{"compound": "monoclinic Sr₂MgCl₆", "space_group": "C2/m", "method": "HSE06+BSE", "power reflection coefficient at 589 nm [%]": 9.234, "RI at 589 nm": 1.873}
{"compound": "rhombohedral In₅As₄Sb", "space_group": "R3̄m", "method": "r²SCAN", "lattice parameter along the a axis [Å]": 4.050, "unit cell dimension c [Å]": 50.77, "density ρ [g/cm³]": 6.877, "average nearest-neighbor distance ⟨d_NN⟩ [Å]": 2.839}